{"formula": "CuPtO3", "sg": "C2/m", "xc": "r2SCAN+U", "maximum local moment m_max [Bohr magnetons]": 0.69, "volume magnetization μ_0M [T]": 0.00, "energy of the lowest non-ferromagnetic order relative to the ferromagnetic state [meV per magnetic atom]": -7}
{"formula": "Ni5Ti3O12", "sg": "R-3", "xc": "r2SCAN+U", "remark": "the magnetic order is undecided", "maximum local moment m_max [Bohr magnetons]": 1.69, "volume magnetization μ_0M [T]": 0.24, "energy of the lowest non-ferromagnetic order relative to the ferromagnetic state [meV per magnetic atom]": -1}